crystal  space group  theory  result
Br₃ClHf₂S₄  P1, no. 1  HSE06+D3  highest zone-centre vibration of the computed cell 572.7 cm⁻¹; energy of mixing from HfS2Br2 and HfS2Cl2 in the P-1 structure 2.209 meV/atom
InGa2AlSb3As  P1  HSE06  highest zone-centre vibration of the computed cell 324.6 cm⁻¹; energy of mixing from In3AlSb3As and Ga3AlSb3As in the Cm structure 5.983 meV/atom
CuRhS₂  P3̄m1, no. 164  PET-OMat-S (machine-learned potential)  highest zone-centre vibration of the computed cell 314.1 cm⁻¹
rock-salt SrO  Fm-3m  rVV10  highest zone-centre vibration of the computed cell 312.6 cm⁻¹